Calculated properties

## YScInGa [F-43m]
r²SCAN results
Bader volume averaged over Y sites: 17.2 Å^3
Bader volume averaged over Sc sites: 13.7 Å^3
Bader volume averaged over In sites: 31.7 Å^3
Bader volume averaged over Ga sites: 28.1 Å^3

## Zr3Mn2Al6 [Pmmn]
r²SCAN results
Bader volume averaged over Zr sites: 16.5 Å^3
Bader volume averaged over Mn sites: 17.4 Å^3
Bader volume averaged over Al sites: 17.7 Å^3

## V2Co3Pt [Cmmm]
r²SCAN results
Bader volume averaged over V sites: 9.7 Å^3
Bader volume averaged over Co sites: 12.0 Å^3
Bader volume averaged over Pt sites: 17.8 Å^3

## MgNiIn4 [Cmcm]
r²SCAN results
Bader volume averaged over Mg sites: 8.6 Å^3
Bader volume averaged over Ni sites: 19.2 Å^3
Bader volume averaged over In sites: 25.3 Å^3

## CaCr2(P2O7)2 [P1]
r2SCAN+U results
Bader volume averaged over Ca sites: 12.2 Å^3
Bader volume averaged over Cr sites: 7.8 Å^3
Bader volume averaged over P sites: 2.7 Å^3
Bader volume averaged over O sites: 14.6 Å^3

## V5PdPt4 [P4/mmm]
r²SCAN results
Bader volume averaged over V sites: 10.0 Å^3
Bader volume averaged over Pd sites: 17.6 Å^3
Bader volume averaged over Pt sites: 18.6 Å^3

## CuFe3Cr8S16 [P-4m2]
r²SCAN results
Bader volume averaged over Cu sites: 13.9 Å^3
Bader volume averaged over Fe sites: 12.8 Å^3
Bader volume averaged over Cr sites: 9.6 Å^3
Bader volume averaged over S sites: 22.6 Å^3

## CsAgInF6 [Imma]
r²SCAN results
Bader volume averaged over Cs sites: 41.3 Å^3
Bader volume averaged over Ag sites: 15.4 Å^3
Bader volume averaged over In sites: 11.1 Å^3
Bader volume averaged over F sites: 16.5 Å^3